Computed values

Compound	Space group	Theory	Remark	Energy difference ΔE with respect to the C2/c phase [meV atom⁻¹]
SiO2	I41/amd	DFT (LDA)	doubtful: it includes the strain energy of another functional's geometry	5.60
ferroelectric LiNbO3	R3c	DFT-PBE	doubtful: it includes the strain energy of another functional's geometry	-31.40
ilmenite-type lithium metatantalate	#148	MACE-MPA-0 (machine-learned potential)	-	-13.98
antimony dioxide	#141	WC	doubtful: it includes the strain energy of another functional's geometry	230.6